the aqueous cleavage of the W-O bond of WO2(OH)-OWO2OH (a cluster model of WO3) by H2PO4⁻ (3 further explicit waters, etchant at 1 mol/L, a path on which the metal first binds the new group) was studied in ωB97M-V/SMD//B3LYP-D4 (remark: this method missed its lab check; includes the metal's uptake of water; the metal may hold too few waters; forms with a further bridge, which can be much lower, were left out), where its electronic energy of the post-reaction complex with respect to the separated reactants equals -129.3 kJ mol⁻¹.